According to r2SCAN+rVV10, a 6-atom Mo cluster on W(110) (lowest heaped or upright form) has a shortest Mo-Mo distance within the cluster of 2.32 Å, a shortest distance to a surface W atom of 2.47 Å, a net Bader charge on the cluster of 0.00 e, a net Hirshfeld spin moment on the cluster of 0.0 μB and an adhesion energy against the free cluster frozen in this shape (positive if bound) of 20.74 eV.
At the r2SCAN+rVV10 level, Mo_5 on TiN(111):NH, with NH in all sites of the next N layer (most stable three-dimensional or standing geometry) (remark: an idealized termination) shows a shortest Mo-Mo distance within the cluster of 2.17 Å, a shortest distance to a surface N atom of 2.08 Å, a net Bader charge on the cluster of 2.02 e, a net Hirshfeld spin moment on the cluster of 0.0 μB and an adhesion energy against the free cluster frozen in this shape (positive if bound) of 7.15 eV.
According to r2SCAN+rVV10, a 3-atom Mo cluster on bare α-MoO3(010) (lowest heaped or upright form) (remark: an atom lies within the surface) has a shortest Mo-Mo distance within the cluster of 2.40 Å, a shortest distance to a surface O atom of 1.93 Å, a net Bader charge on the cluster of 4.00 e, a net Hirshfeld spin moment on the cluster of 0.0 μB and an adhesion energy against the free cluster frozen in this shape (positive if bound) of 11.61 eV.
At the r2SCAN+rVV10 level, Mo_n (n = 6) on an α-cristobalite SiO2(101) slab with 4.9 surface Si-H bonds per nm² (most stable three-dimensional or standing geometry) shows a shortest Mo-Mo distance within the cluster of 2.27 Å, a shortest distance to a surface H atom of 1.86 Å, a net Bader charge on the cluster of 0.66 e, a net Hirshfeld spin moment on the cluster of 0.0 μB and an adhesion energy against the free cluster frozen in this shape (positive if bound) of 2.63 eV.
At the r2SCAN+rVV10 level, Mo_3 cluster on monolayer MoS2 (most stable three-dimensional or standing geometry) shows a shortest Mo-Mo distance within the cluster of 2.07 Å, a shortest distance to a surface S atom of 2.34 Å, a net Bader charge on the cluster of 0.96 e, a net Hirshfeld spin moment on the cluster of 0.9 μB and an adhesion energy against the free cluster frozen in this shape (positive if bound) of 3.32 eV.
According to r2SCAN+rVV10, Ir(111)-supported Mo3 cluster (most stable flat-lying geometry) has a shortest Mo-Mo distance within the cluster of 2.46 Å, a shortest distance to a surface Ir atom of 2.51 Å, a net Bader charge on the cluster of 1.64 e, a net Hirshfeld spin moment on the cluster of 0.0 μB and an adhesion energy against the free cluster frozen in this shape (positive if bound) of 12.19 eV.
According to r2SCAN+rVV10, Mo_6 cluster on monolayer WSe2 (most stable flat-lying geometry) (remark: the program warned about an electronic state) has a shortest Mo-Mo distance within the cluster of 2.12 Å, a shortest distance to a surface Se atom of 2.52 Å, a net Bader charge on the cluster of 1.06 e, a net Hirshfeld spin moment on the cluster of 0.5 μB and an adhesion energy against the free cluster frozen in this shape (positive if bound) of 3.58 eV.
According to r2SCAN+rVV10, Ag(111)-supported Mo4 cluster (most stable flat-lying geometry) has a shortest Mo-Mo distance within the cluster of 2.28 Å, a shortest distance to a surface Ag atom of 2.79 Å, a net Bader charge on the cluster of 0.89 e, a net Hirshfeld spin moment on the cluster of 0.2 μB and an adhesion energy against the free cluster frozen in this shape (positive if bound) of 6.42 eV.
At the r2SCAN+rVV10 level, a 2-atom Mo cluster on bare NiAl(110) (lowest flat-lying form) shows a shortest Mo-Mo distance within the cluster of 2.07 Å, a shortest distance to a surface Ni atom of 2.48 Å, a net Bader charge on the cluster of -0.33 e, a net Hirshfeld spin moment on the cluster of 0.1 μB and an adhesion energy against the free cluster frozen in this shape (positive if bound) of 4.89 eV.
According to DFT-PBEsol, Mo_3 cluster on the clean Ta-terminated θ-TaN(0001) surface (most stable flat-lying geometry) has a shortest Mo-Mo distance within the cluster of 2.25 Å, a shortest distance to a surface Ta atom of 2.42 Å, a net Bader charge on the cluster of -0.85 e, a net Hirshfeld spin moment on the cluster of 0.0 μB and an adhesion energy against the free cluster frozen in this shape (positive if bound) of 13.10 eV.
At the r2SCAN+rVV10 level, a 2-atom Mo cluster on monolayer 1T-PtSe2 (lowest heaped or upright form) shows a shortest Mo-Mo distance within the cluster of 2.04 Å, a shortest distance to a surface Se atom of 2.66 Å, a net Bader charge on the cluster of 0.69 e, a net Hirshfeld spin moment on the cluster of 1.4 μB and an adhesion energy against the free cluster frozen in this shape (positive if bound) of 1.74 eV.
At the r2SCAN+rVV10 level, a 6-atom Mo cluster on bare β-Si3N4(0001) (lowest heaped or upright form) (remark: an atom lies within the surface; the program warned about an electronic state; the surface is metastable, as it has a lower form) shows a shortest Mo-Mo distance within the cluster of 2.16 Å, a shortest distance to a surface N atom of 2.03 Å, a net Bader charge on the cluster of 3.73 e, a net Hirshfeld spin moment on the cluster of 2.1 μB and an adhesion energy against the free cluster frozen in this shape (positive if bound) of 18.33 eV.
At the r2SCAN+rVV10 level, a 3-atom Mo cluster on Cu(111) (lowest flat-lying form) shows a shortest Mo-Mo distance within the cluster of 2.28 Å, a shortest distance to a surface Cu atom of 2.52 Å, a net Bader charge on the cluster of 0.82 e, a net Hirshfeld spin moment on the cluster of 0.0 μB and an adhesion energy against the free cluster frozen in this shape (positive if bound) of 7.67 eV.
According to r2SCAN+rVV10, Mo_3 cluster on clean Si-Co-Si-trilayer-terminated CoSi2(111) (most stable flat-lying geometry) has a shortest Mo-Mo distance within the cluster of 2.34 Å, a shortest distance to a surface Co atom of 2.52 Å, a net Bader charge on the cluster of 0.92 e, a net Hirshfeld spin moment on the cluster of 0.0 μB and an adhesion energy against the free cluster frozen in this shape (positive if bound) of 10.48 eV.
According to r2SCAN+rVV10, Mo5 adsorbed on the fluorinated α-Al2O3(0001) surface with 15.3 bridging F atoms per nm² (most stable three-dimensional or standing geometry) has a shortest Mo-Mo distance within the cluster of 2.26 Å, a shortest distance to a surface F atom of 2.42 Å, a net Bader charge on the cluster of 0.11 e, a net Hirshfeld spin moment on the cluster of 0.0 μB and an adhesion energy against the free cluster frozen in this shape (positive if bound) of 0.74 eV.
According to r2SCAN+rVV10, Mo_4 cluster adsorbed on Mo(110) (most stable three-dimensional or standing geometry) has a shortest Mo-Mo distance within the cluster of 2.32 Å, a shortest distance to a surface Mo atom of 2.50 Å, a net Bader charge on the cluster of 0.10 e, a net Hirshfeld spin moment on the cluster of 0.0 μB and an adhesion energy against the free cluster frozen in this shape (positive if bound) of 13.24 eV.
At the r2SCAN+rVV10 level, a 3-atom Mo cluster on monolayer MoTe2 (lowest flat-lying form) (remark: the flat form isn't level) shows a shortest Mo-Mo distance within the cluster of 2.08 Å, a shortest distance to a surface Te atom of 2.61 Å, a net Bader charge on the cluster of 0.67 e, a net Hirshfeld spin moment on the cluster of 1.4 μB and an adhesion energy against the free cluster frozen in this shape (positive if bound) of 3.16 eV.
At the r2SCAN+rVV10 level, Pt(111)-supported Mo5 cluster (most stable three-dimensional or standing geometry) (remark: the program warned about an electronic state) shows a shortest Mo-Mo distance within the cluster of 2.38 Å, a shortest distance to a surface Pt atom of 2.54 Å, a net Bader charge on the cluster of 2.39 e, a net Hirshfeld spin moment on the cluster of 0.7 μB and an adhesion energy against the free cluster frozen in this shape (positive if bound) of 14.44 eV.
At the r2SCAN+rVV10 level, Mo_2 cluster on monolayer MoSe2 (most stable flat-lying geometry) shows a shortest Mo-Mo distance within the cluster of 2.02 Å, a shortest distance to a surface Se atom of 2.72 Å, a net Bader charge on the cluster of 0.51 e, a net Hirshfeld spin moment on the cluster of 0.2 μB and an adhesion energy against the free cluster frozen in this shape (positive if bound) of 1.34 eV.
At the r2SCAN+rVV10 level, Ru(0001)-supported Mo6 cluster (most stable three-dimensional or standing geometry) shows a shortest Mo-Mo distance within the cluster of 2.31 Å, a shortest distance to a surface Ru atom of 2.44 Å, a net Bader charge on the cluster of 1.68 e, a net Hirshfeld spin moment on the cluster of 0.0 μB and an adhesion energy against the free cluster frozen in this shape (positive if bound) of 18.06 eV.
According to r2SCAN+rVV10, a 6-atom Mo cluster on bare Si(100), with buckled dimers (p(2×2)) (lowest flat-lying form) (remark: an atom lies within the surface; the flat form isn't level) has a shortest Mo-Mo distance within the cluster of 2.25 Å, a shortest distance to a surface Si atom of 2.44 Å, a net Bader charge on the cluster of 1.71 e, a net Hirshfeld spin moment on the cluster of 2.6 μB and an adhesion energy against the free cluster frozen in this shape (positive if bound) of 17.30 eV.
According to r2SCAN+rVV10, a 6-atom Mo cluster on bare C54-TiSi2(001) (most stable flat-lying geometry) (remark: the program warned about an electronic state; the thin slab distorts; the surface is metastable, as it has a lower form) has a shortest Mo-Mo distance within the cluster of 2.37 Å, a shortest distance to a surface Si atom of 2.41 Å, a net Bader charge on the cluster of -0.67 e, a net Hirshfeld spin moment on the cluster of 0.1 μB and an adhesion energy against the free cluster frozen in this shape (positive if bound) of 16.22 eV.
According to RPBE, Co(0001)-supported Mo5 cluster (most stable three-dimensional or standing geometry) has a shortest Mo-Mo distance within the cluster of 2.35 Å, a shortest distance to a surface Co atom of 2.41 Å, a net Bader charge on the cluster of 0.91 e, a net Hirshfeld spin moment on the cluster of 0.0 μB and an adhesion energy against the free cluster frozen in this shape (positive if bound) of 9.78 eV.
According to r2SCAN+rVV10, a 6-atom Mo cluster on hydroxylated monoclinic HfO2(-111), with 2.3 terminal OH and 2.3 bridging OH per nm² (most stable three-dimensional or standing geometry) has a shortest Mo-Mo distance within the cluster of 2.24 Å, a shortest distance to a surface O atom of 2.07 Å, a net Bader charge on the cluster of 0.56 e, a net Hirshfeld spin moment on the cluster of 0.0 μB and an adhesion energy against the free cluster frozen in this shape (positive if bound) of 6.32 eV.
According to DFT-PBEsol, Ti(0001)-supported Mo3 cluster (most stable flat-lying geometry) (remark: the program warned about an electronic state; the slab's magnetism may be an artefact) has a shortest Mo-Mo distance within the cluster of 2.35 Å, a shortest distance to a surface Ti atom of 2.37 Å, a net Hirshfeld spin moment on the cluster of 0.0 μB and an adhesion energy against the free cluster frozen in this shape (positive if bound) of 12.06 eV.
According to r2SCAN+rVV10, Mo_6 cluster on monolayer WS2 (most stable flat-lying geometry) (remark: the program warned about an electronic state) has a shortest Mo-Mo distance within the cluster of 2.13 Å, a shortest distance to a surface S atom of 2.39 Å, a net Bader charge on the cluster of 1.39 e, a net Hirshfeld spin moment on the cluster of 1.6 μB and an adhesion energy against the free cluster frozen in this shape (positive if bound) of 4.26 eV.
According to DFT-PBEsol, Mo_6 on β-Mo2N-structured tetragonal W2N(001), bare surface (most stable three-dimensional or standing geometry) (remark: the surface is metastable, as it has a lower form) has a shortest Mo-Mo distance within the cluster of 2.39 Å, a shortest distance to a surface N atom of 2.04 Å, a net Bader charge on the cluster of 0.55 e, a net Hirshfeld spin moment on the cluster of 0.0 μB and an adhesion energy against the free cluster frozen in this shape (positive if bound) of 19.56 eV.
According to r2SCAN+rVV10, Mo_6/MgO(100) (clean surface) (most stable flat-lying geometry) (remark: the program warned about an electronic state; the flat form isn't level) has a shortest Mo-Mo distance within the cluster of 2.08 Å, a shortest distance to a surface O atom of 2.14 Å, a net Bader charge on the cluster of -0.33 e, a net Hirshfeld spin moment on the cluster of 1.8 μB and an adhesion energy against the free cluster frozen in this shape (positive if bound) of 5.78 eV.
At the r2SCAN+rVV10 level, Al(111)-supported Mo6 cluster (most stable flat-lying geometry) shows a shortest Mo-Mo distance within the cluster of 2.28 Å, a shortest distance to a surface Al atom of 2.55 Å, a net Hirshfeld spin moment on the cluster of 1.9 μB and an adhesion energy against the free cluster frozen in this shape (positive if bound) of 12.13 eV.